Relaxed structures from a DFT study of Bi on Si's site next to interstitial F in Si (Fd-3m)

They can include metastable forms and reference structures, such as a clean host or a free molecule. Learned potentials proposed many of the starting structures, and made any amorphous part.

A periodic cell (BiFSi215), relaxed in HSE06:
217
Lattice="16.3327 0 0 0 0 16.3327 0 -16.3327 0" pbc="T T T"
Si 6.127 -15.652 0.683
Si 0.707 -15.642 0.698
Si 11.512 -15.628 0.738
Si 3.431 -12.921 0.703
Si 8.838 -12.923 0.686
Si 14.302 -12.904 0.698
Si 0.69 -10.18 0.703
Si 6.125 -10.202 0.684
Si 11.568 -10.205 0.681
Si 3.409 -7.486 0.684
Si 8.844 -7.488 0.682
Si 14.292 -7.484 0.683
Si 0.688 -4.772 0.686
Si 6.123 -4.767 0.682
Si 11.566 -4.78 0.684
Si 14.315 -2.099 0.738
Si 3.406 -2.043 0.681
Si 8.831 -2.045 0.684
Si 15.648 -14.295 2.047
Si 2.044 -11.567 2.047
Si 7.482 -11.562 2.043
Si 4.765 -8.846 2.044
Si 10.206 -8.846 2.043
Si 2.049 -6.129 2.043
Si 7.487 -6.124 2.043
Si 12.928 -6.13 2.048
Si 4.765 -3.404 2.043
Si 10.211 -3.4 2.039
Si 7.48 -0.683 2.048
Si 4.778 -14.292 2.056
Si 10.168 -14.275 2.082
Si 12.928 -11.557 2.054
Si 15.651 -8.833 2.056
Si 15.668 -3.443 2.082
Si 2.054 -0.683 2.054
Si 12.927 -0.684 2.074
Si 3.411 -15.653 3.411
Si 8.827 -15.652 3.423
Si 14.289 -15.655 3.418
Si 0.68 -12.931 3.402
Si 6.13 -12.927 3.409
Si 11.563 -12.923 3.411
Si 3.405 -10.206 3.406
Si 8.846 -10.206 3.403
Si 14.29 -10.2 3.411
Si 0.684 -7.481 3.409
Si 6.126 -7.485 3.403
Si 11.567 -7.488 3.406
Si 3.405 -4.765 3.403
Si 8.85 -4.761 3.4
Si 14.291 -4.784 3.423
Si 0.688 -2.048 3.411
Si 6.123 -2.043 3.406
Si 11.566 -2.045 3.418
Si 2.044 -14.29 4.763
Si 7.476 -14.291 4.773
Si 12.928 -14.286 4.767
Si 4.765 -11.567 4.764
Si 10.207 -11.562 4.768
Si 15.653 -11.567 4.763
Si 2.044 -8.846 4.764
Si 7.486 -8.846 4.764
Si 12.928 -8.844 4.768
Si 4.765 -6.125 4.764
Si 10.207 -6.124 4.763
Si 15.653 -6.135 4.773
Si 2.049 -3.404 4.768
Si 7.487 -3.404 4.763
Si 12.928 -3.41 4.769
Si 4.767 -0.683 4.768
Si 10.201 -0.683 4.769
Si 15.657 -0.683 4.767
Si 0.686 -15.654 6.123
Si 6.125 -15.654 6.124
Si 11.566 -15.652 6.123
Si 3.405 -12.929 6.122
Si 8.84 -12.927 6.119
Si 14.289 -12.925 6.123
Si 0.682 -10.206 6.122
Si 6.125 -10.206 6.125
Si 11.566 -10.202 6.125
Si 3.405 -7.486 6.125
Si 8.846 -7.485 6.124
Si 14.289 -7.486 6.124
Si 0.684 -4.771 6.119
Si 6.126 -4.765 6.124
Si 11.567 -4.767 6.127
Si 3.409 -2.045 6.125
Si 8.844 -2.043 6.127
Si 14.292 -2.045 6.123
Si 4.775 -14.289 7.475
Si 10.194 -14.292 7.472
Si 15.653 -14.29 7.476
Si 2.045 -11.566 7.481
Si 7.485 -11.567 7.484
Si 12.928 -11.562 7.479
Si 4.765 -8.846 7.485
Si 10.205 -8.846 7.485
Si 15.655 -8.836 7.475
Si 2.044 -6.126 7.484
Si 7.486 -6.125 7.484
Si 12.928 -6.129 7.482
Si 4.765 -3.405 7.485
Si 10.206 -3.404 7.485
Si 15.651 -3.417 7.472
Si 2.049 -0.682 7.479
Si 7.482 -0.683 7.482
Si 12.929 -0.682 7.482
Si 3.426 -15.655 8.824
Si 8.838 -15.653 8.839
Si 14.294 -15.649 8.836
Si 0.681 -12.93 8.835
Si 6.127 -12.929 8.845
Si 11.546 -12.921 8.818
Si 3.404 -10.207 8.846
Si 8.844 -10.206 8.845
Si 14.288 -10.185 8.824
Si 0.682 -7.484 8.845
Si 6.125 -7.486 8.845
Si 11.566 -7.486 8.841
Si 3.405 -4.767 8.845
Si 8.846 -4.765 8.845
Si 14.29 -4.772 8.839
Si 0.69 -2.065 8.818
Si 6.125 -2.045 8.841
Si 11.568 -2.043 8.844
Si 2.081 -14.279 10.168
Si 7.487 -14.29 10.206
Si 12.898 -14.286 10.164
Si 4.768 -11.566 10.205
Si 10.203 -11.567 10.205
Si 15.664 -11.53 10.168
Si 2.045 -8.843 10.205
Si 7.485 -8.846 10.206
Si 12.928 -8.84 10.201
Si 4.765 -6.126 10.206
Si 10.207 -6.129 10.201
Si 15.653 -6.124 10.206
Si 2.044 -3.408 10.205
Si 7.482 -3.404 10.201
Si 12.928 -3.415 10.195
Si 4.771 -0.682 10.201
Si 10.196 -0.683 10.195
Si 15.658 -0.712 10.164
Si 0.802 -15.754 11.447
Si 14.189 -12.808 11.447
Si 11.552 -15.642 11.543
Si 14.302 -2.059 11.543
Si 6.127 -15.654 11.564
Si 3.415 -12.93 11.569
Si 8.847 -12.931 11.57
Si 0.681 -10.196 11.569
Si 6.127 -10.206 11.568
Si 11.546 -10.18 11.559
Si 3.405 -7.484 11.568
Si 8.84 -7.481 11.566
Si 14.289 -7.484 11.564
Si 0.68 -4.764 11.57
Si 6.13 -4.771 11.566
Si 11.563 -4.772 11.562
Si 3.431 -2.065 11.559
Si 8.838 -2.048 11.562
Si 12.865 -0.746 12.848
Si 4.774 -14.29 12.929
Si 10.202 -14.295 12.934
Si 7.487 -11.567 12.929
Si 2.081 -11.53 12.918
Si 12.898 -11.525 12.925
Si 4.775 -8.836 12.927
Si 10.194 -8.833 12.931
Si 15.653 -8.837 12.929
Si 2.044 -6.124 12.929
Si 7.476 -6.135 12.929
Si 12.928 -6.128 12.925
Si 4.778 -3.417 12.931
Si 10.168 -3.443 12.914
Si 15.648 -3.409 12.934
Si 2.086 -0.712 12.925
Si 7.482 -0.683 12.925
Bi 15.553 -14.39 13.029
Si 8.831 -15.655 14.293
Si 3.413 -15.649 14.288
Si 6.127 -12.925 14.293
Si 11.552 -12.904 14.28
Si 3.426 -10.185 14.294
Si 8.838 -10.2 14.292
Si 14.294 -10.197 14.288
Si 0.686 -7.484 14.293
Si 6.125 -7.486 14.293
Si 11.566 -7.484 14.291
Si 3.411 -4.772 14.292
Si 8.827 -4.784 14.291
Si 14.289 -4.779 14.293
Si 0.707 -2.059 14.28
Si 11.512 -2.099 14.267
Si 6.127 -2.045 14.29
Si 0.802 -12.808 14.393
Si 13.957 -15.987 14.626
F 12.965 -0.646 15.618
Si 2.086 -14.286 15.684
Si 7.482 -14.286 15.654
Si 12.865 -14.209 15.717
Si 4.771 -11.562 15.654
Si 10.196 -11.557 15.654
Si 15.658 -11.525 15.684
Si 2.049 -8.84 15.654
Si 7.482 -8.844 15.655
Si 12.929 -8.843 15.653
Si 4.767 -6.129 15.655
Si 10.201 -6.13 15.654
Si 15.657 -6.128 15.654
Si 2.054 -3.415 15.654
Si 7.48 -3.41 15.654
Si 12.927 -3.435 15.656
Si 4.767 -0.682 15.653
Si 10.176 -0.684 15.656
Si 15.734 -0.746 15.717

A periodic cell (BiFSi215, charge +1, net moment 1 μB), relaxed in HSE06:
217
Lattice="16.3327 0 0 0 0 16.3327 0 -16.3327 0" pbc="T T T"
Si 3.432 -12.935 0.649
Si 14.295 -2.072 0.649
Si 0.687 -15.659 0.665
Si 6.135 -15.658 0.673
Si 11.563 -15.656 0.671
Si 8.833 -12.928 0.667
Si 14.291 -12.931 0.667
Si 0.683 -10.203 0.671
Si 6.123 -10.206 0.684
Si 11.563 -10.203 0.674
Si 3.404 -7.487 0.68
Si 8.844 -7.483 0.684
Si 14.288 -7.473 0.667
Si 0.686 -4.774 0.673
Si 6.124 -4.764 0.68
Si 11.566 -4.763 0.684
Si 3.406 -2.045 0.677
Si 8.848 -2.044 0.68
Si 4.784 -14.291 2.021
Si 10.185 -14.291 2.016
Si 15.656 -14.296 2.016
Si 2.087 -11.565 1.986
Si 7.485 -11.568 2.04
Si 12.928 -11.567 2.023
Si 4.763 -8.845 2.043
Si 10.206 -8.846 2.041
Si 15.651 -8.824 2.016
Si 2.044 -6.129 2.039
Si 7.484 -6.123 2.042
Si 12.928 -6.125 2.04
Si 4.764 -3.404 2.039
Si 10.206 -3.403 2.043
Si 15.651 -3.424 2.021
Si 2.044 -0.684 2.033
Si 7.49 -0.683 2.039
Si 12.925 -0.727 1.986
Si 14.297 -15.711 3.322
Si 0.739 -12.937 3.322
Si 3.435 -15.66 3.372
Si 8.847 -15.65 3.4
Si 6.126 -12.93 3.399
Si 11.53 -12.916 3.358
Si 3.402 -10.21 3.397
Si 8.846 -10.205 3.401
Si 14.276 -10.169 3.358
Si 0.678 -7.487 3.4
Si 6.124 -7.486 3.4
Si 11.566 -7.485 3.401
Si 3.406 -4.77 3.396
Si 8.846 -4.764 3.4
Si 14.29 -4.766 3.399
Si 0.688 -2.074 3.372
Si 6.13 -2.046 3.396
Si 11.57 -2.042 3.397
Si 12.838 -14.402 4.597
Si 15.762 -11.477 4.597
Si 2.086 -14.282 4.713
Si 15.642 -0.726 4.713
Si 7.484 -14.292 4.76
Si 4.765 -11.567 4.758
Si 10.196 -11.571 4.769
Si 2.041 -8.846 4.761
Si 7.483 -8.845 4.762
Si 12.931 -8.836 4.769
Si 4.765 -6.126 4.76
Si 10.206 -6.122 4.762
Si 15.652 -6.123 4.76
Si 2.047 -3.414 4.758
Si 7.486 -3.405 4.76
Si 12.927 -3.405 4.758
Si 4.774 -0.687 4.758
Si 10.207 -0.68 4.761
Si 14.626 -13.266 5.473
Si 0.873 -15.845 5.964
Si 6.128 -15.656 6.121
Si 11.561 -15.649 6.13
Si 3.416 -12.938 6.122
Si 8.832 -12.924 6.125
Si 0.677 -10.201 6.131
Si 6.122 -10.203 6.123
Si 11.486 -10.125 6.118
Si 3.403 -7.484 6.121
Si 8.82 -7.46 6.121
Si 14.285 -7.472 6.125
Si 0.683 -4.768 6.121
Si 6.132 -4.772 6.119
Si 11.564 -4.761 6.123
Si 3.451 -2.09 6.115
Si 14.298 -2.056 6.122
Si 8.844 -2.043 6.121
F 13.655 -12.295 6.77
Bi 15.748 -14.388 7.539
Si 4.774 -14.293 7.485
Si 10.195 -14.277 7.484
Si 7.477 -11.562 7.489
Si 2.089 -11.53 7.474
Si 4.776 -8.829 7.483
Si 10.154 -8.794 7.509
Si 15.637 -8.835 7.484
Si 2.042 -6.127 7.484
Si 7.476 -6.116 7.49
Si 12.923 -6.117 7.489
Si 4.789 -3.428 7.489
Si 10.189 -3.416 7.483
Si 15.653 -3.413 7.485
Si 2.116 -0.756 7.493
Si 7.487 -0.681 7.484
Si 12.89 -0.729 7.474
Si 12.665 -11.305 7.745
Si 3.413 -15.651 8.843
Si 8.845 -15.651 8.847
Si 0.679 -7.485 8.847
Si 3.401 -4.765 8.846
Si 0.679 -2.052 8.843
Si 6.126 -2.041 8.846
Si 6.124 -12.927 8.851
Si 11.476 -12.923 8.931
Si 3.427 -10.179 8.852
Si 8.822 -10.194 8.858
Si 14.284 -10.116 8.931
Si 6.122 -7.472 8.851
Si 11.555 -7.461 8.858
Si 8.832 -4.762 8.851
Si 14.287 -4.763 8.851
Si 11.54 -2.067 8.852
Si 14.124 -15.816 9.019
Si 0.844 -12.764 9.019
Si 7.483 -14.289 10.21
Si 4.766 -11.566 10.212
Si 2.041 -8.84 10.21
Si 7.47 -8.834 10.219
Si 4.758 -6.119 10.212
Si 10.194 -6.11 10.219
Si 15.65 -6.122 10.21
Si 2.041 -3.405 10.209
Si 7.48 -3.398 10.212
Si 12.926 -3.405 10.212
Si 4.765 -0.681 10.209
Si 10.2 -0.681 10.21
Si 2.089 -14.3 10.26
Si 12.882 -14.27 10.266
Si 10.147 -11.54 10.269
Si 15.631 -11.522 10.266
Si 12.9 -8.786 10.269
Si 15.66 -0.729 10.26
Si 6.126 -15.653 11.569
Si 11.538 -15.659 11.6
Si 0.678 -15.65 11.581
Si 3.434 -12.926 11.602
Si 8.814 -12.932 11.601
Si 14.288 -12.928 11.595
Si 0.686 -10.177 11.6
Si 6.118 -10.202 11.576
Si 11.554 -10.194 11.596
Si 3.401 -7.481 11.572
Si 8.839 -7.479 11.575
Si 14.292 -7.453 11.601
Si 0.681 -4.766 11.569
Si 6.121 -4.76 11.572
Si 11.562 -4.757 11.576
Si 14.286 -2.074 11.602
Si 3.402 -2.042 11.566
Si 8.841 -2.041 11.572
Si 4.783 -14.294 12.947
Si 15.653 -14.292 12.944
Si 2.045 -11.567 12.938
Si 7.47 -11.56 12.945
Si 12.921 -11.561 12.944
Si 4.758 -8.842 12.933
Si 10.193 -8.833 12.948
Si 2.041 -6.121 12.931
Si 7.48 -6.12 12.935
Si 12.92 -6.11 12.945
Si 4.761 -3.401 12.931
Si 10.202 -3.398 12.933
Si 15.654 -3.423 12.947
Si 2.045 -0.685 12.93
Si 7.482 -0.681 12.931
Si 12.927 -0.685 12.938
Si 10.187 -14.288 12.951
Si 15.649 -8.827 12.951
Si 3.408 -15.656 14.288
Si 8.835 -15.657 14.298
Si 14.288 -15.656 14.295
Si 0.684 -12.927 14.295
Si 6.131 -12.929 14.298
Si 11.561 -12.929 14.298
Si 3.404 -10.204 14.295
Si 8.837 -10.202 14.299
Si 14.289 -10.201 14.298
Si 0.685 -7.475 14.298
Si 6.121 -7.483 14.294
Si 11.563 -7.477 14.299
Si 3.403 -4.763 14.291
Si 8.844 -4.761 14.294
Si 14.289 -4.771 14.298
Si 0.684 -2.047 14.288
Si 6.123 -2.043 14.291
Si 11.564 -2.044 14.295
Si 2.049 -14.294 15.644
Si 7.482 -14.292 15.649
Si 12.925 -14.293 15.649
Si 4.777 -11.564 15.641
Si 15.653 -11.565 15.649
Si 15.652 -6.122 15.649
Si 12.924 -3.417 15.641
Si 15.654 -0.689 15.644
Si 10.201 -11.565 15.652
Si 2.043 -8.842 15.651
Si 7.48 -8.842 15.659
Si 12.925 -8.84 15.652
Si 4.762 -6.123 15.653
Si 10.202 -6.12 15.659
Si 2.044 -3.405 15.651
Si 7.484 -3.401 15.653
Si 4.765 -0.683 15.651
Si 10.202 -0.682 15.651

A periodic cell (BiFSi215, charge +2), relaxed in HSE06:
217
Lattice="16.3327 0 0 0 0 16.3327 0 -16.3327 0" pbc="T T T"
Si 0.701 -15.673 0.651
Si 6.142 -15.662 0.667
Si 11.568 -15.654 0.675
Si 3.434 -12.94 0.651
Si 8.842 -12.928 0.674
Si 14.295 -12.934 0.664
Si 0.683 -10.207 0.675
Si 6.127 -10.208 0.685
Si 11.565 -10.204 0.675
Si 3.407 -7.49 0.679
Si 8.847 -7.486 0.685
Si 14.289 -7.48 0.674
Si 0.69 -4.781 0.667
Si 6.129 -4.768 0.678
Si 11.569 -4.766 0.685
Si 3.414 -2.053 0.67
Si 14.302 -2.073 0.65
Si 8.851 -2.046 0.679
Si 4.794 -14.293 2.016
Si 10.194 -14.293 2.028
Si 15.67 -14.309 1.993
Si 2.091 -11.565 1.99
Si 7.49 -11.568 2.043
Si 12.933 -11.572 2.019
Si 4.766 -8.847 2.041
Si 10.21 -8.849 2.043
Si 15.654 -8.833 2.028
Si 2.047 -6.133 2.037
Si 7.487 -6.126 2.042
Si 12.929 -6.129 2.043
Si 4.77 -3.409 2.037
Si 10.208 -3.405 2.041
Si 15.655 -3.433 2.016
Si 2.054 -0.693 2.025
Si 7.494 -0.686 2.037
Si 12.926 -0.731 1.989
Si 14.327 -15.731 3.306
Si 0.759 -12.966 3.306
Si 3.453 -15.675 3.36
Si 8.847 -15.653 3.4
Si 6.131 -12.932 3.398
Si 11.552 -12.916 3.37
Si 3.407 -10.211 3.4
Si 8.852 -10.208 3.404
Si 14.277 -10.191 3.37
Si 0.681 -7.486 3.4
Si 6.128 -7.489 3.399
Si 11.569 -7.491 3.404
Si 3.413 -4.777 3.393
Si 8.85 -4.767 3.399
Si 14.293 -4.77 3.397
Si 0.704 -2.092 3.36
Si 6.138 -2.052 3.393
Si 11.572 -2.046 3.4
Si 12.877 -14.424 4.598
Si 15.785 -11.515 4.599
Si 2.117 -14.294 4.703
Si 15.655 -0.756 4.703
Si 7.486 -14.294 4.759
Si 4.772 -11.567 4.757
Si 10.202 -11.572 4.779
Si 2.043 -8.846 4.759
Si 7.486 -8.847 4.762
Si 12.933 -8.841 4.779
Si 4.769 -6.131 4.76
Si 10.208 -6.124 4.762
Si 15.655 -6.125 4.759
Si 2.056 -3.424 4.756
Si 7.492 -3.408 4.76
Si 12.928 -3.411 4.757
Si 4.785 -0.694 4.757
Si 10.207 -0.682 4.759
Si 14.507 -13.146 5.604
Si 0.895 -15.867 5.936
Si 6.133 -15.659 6.12
Si 11.568 -15.657 6.133
Si 3.427 -12.939 6.121
Si 8.831 -12.925 6.126
Si 0.685 -10.207 6.133
Si 6.125 -10.203 6.124
Si 11.449 -10.087 6.135
Si 3.405 -7.486 6.123
Si 14.286 -7.47 6.126
Si 8.804 -7.443 6.119
Si 0.687 -4.772 6.12
Si 6.128 -4.766 6.118
Si 11.565 -4.764 6.124
Si 3.453 -2.092 6.109
Si 14.3 -2.066 6.121
Si 8.847 -2.044 6.123
F 13.551 -12.193 6.687
Bi 15.761 -14.399 7.503
Si 4.781 -14.295 7.485
Si 10.197 -14.278 7.479
Si 7.478 -11.562 7.49
Si 2.101 -11.528 7.469
Si 4.779 -8.829 7.483
Si 10.123 -8.762 7.521
Si 15.639 -8.836 7.479
Si 2.044 -6.129 7.484
Si 7.466 -6.105 7.493
Si 12.923 -6.117 7.49
Si 4.787 -3.426 7.49
Si 10.19 -3.418 7.483
Si 15.656 -3.42 7.485
Si 2.121 -0.759 7.493
Si 7.49 -0.683 7.484
Si 12.889 -0.74 7.469
Si 12.591 -11.23 7.811
Si 8.849 -15.653 8.846
Si 3.416 -15.65 8.839
Si 0.682 -7.488 8.846
Si 3.402 -4.766 8.846
Si 0.678 -2.055 8.839
Si 6.127 -2.041 8.846
Si 6.128 -12.928 8.851
Si 11.465 -12.927 8.941
Si 3.435 -10.178 8.855
Si 8.813 -10.189 8.862
Si 14.288 -10.104 8.94
Si 6.12 -7.47 8.853
Si 11.55 -7.452 8.862
Si 8.831 -4.759 8.853
Si 14.289 -4.767 8.851
Si 11.539 -2.073 8.855
Si 14.122 -15.804 8.994
Si 0.832 -12.761 8.994
Si 2.083 -14.3 10.25
Si 7.487 -14.29 10.208
Si 4.771 -11.566 10.212
Si 2.044 -8.841 10.209
Si 7.466 -8.83 10.225
Si 4.758 -6.119 10.214
Si 10.191 -6.104 10.225
Si 15.652 -6.126 10.208
Si 2.043 -3.405 10.208
Si 7.48 -3.397 10.214
Si 12.927 -3.41 10.212
Si 4.766 -0.682 10.208
Si 10.202 -0.683 10.209
Si 15.661 -0.722 10.25
Si 12.887 -14.265 10.265
Si 10.138 -11.533 10.276
Si 15.627 -11.526 10.265
Si 12.894 -8.777 10.276
Si 6.129 -15.655 11.566
Si 11.541 -15.661 11.597
Si 0.677 -15.649 11.579
Si 3.431 -12.923 11.595
Si 8.81 -12.932 11.605
Si 14.29 -12.929 11.601
Si 0.69 -10.18 11.597
Si 6.117 -10.202 11.581
Si 11.553 -10.192 11.6
Si 3.402 -7.482 11.573
Si 8.84 -7.478 11.578
Si 14.293 -7.449 11.605
Si 0.683 -4.768 11.566
Si 6.123 -4.761 11.572
Si 11.563 -4.756 11.581
Si 14.284 -2.07 11.595
Si 3.405 -2.044 11.564
Si 8.843 -2.041 11.573
Si 4.784 -14.295 12.94
Si 10.192 -14.288 12.948
Si 15.655 -14.294 12.946
Si 2.047 -11.567 12.937
Si 7.469 -11.559 12.95
Si 12.921 -11.56 12.944
Si 4.758 -8.842 12.936
Si 15.649 -8.831 12.948
Si 2.043 -6.124 12.931
Si 7.481 -6.12 12.937
Si 12.92 -6.108 12.95
Si 4.764 -3.403 12.93
Si 10.203 -3.397 12.936
Si 15.656 -3.423 12.94
Si 2.048 -0.687 12.925
Si 7.485 -0.681 12.931
Si 12.928 -0.685 12.937
Si 10.193 -8.832 12.951
Si 3.413 -15.659 14.282
Si 8.842 -15.658 14.296
Si 14.29 -15.66 14.294
Si 0.688 -12.929 14.294
Si 6.13 -12.931 14.3
Si 11.564 -12.93 14.297
Si 3.405 -10.205 14.296
Si 8.839 -10.204 14.302
Si 14.291 -10.203 14.297
Si 0.686 -7.48 14.296
Si 6.124 -7.485 14.295
Si 11.565 -7.478 14.302
Si 3.407 -4.766 14.288
Si 8.846 -4.763 14.295
Si 14.292 -4.769 14.3
Si 0.688 -2.052 14.282
Si 6.128 -2.046 14.288
Si 11.566 -2.044 14.296
Si 2.057 -14.297 15.638
Si 7.491 -14.293 15.65
Si 12.928 -14.296 15.647
Si 4.778 -11.565 15.644
Si 15.657 -11.567 15.647
Si 15.654 -6.13 15.65
Si 2.047 -3.409 15.647
Si 12.926 -3.417 15.644
Si 4.77 -0.686 15.647
Si 15.658 -0.696 15.637
Si 10.204 -11.567 15.653
Si 2.044 -8.845 15.652
Si 7.483 -8.843 15.66
Si 12.928 -8.843 15.653
Si 4.765 -6.125 15.653
Si 10.204 -6.121 15.66
Si 7.487 -3.403 15.653
Si 10.206 -0.683 15.652
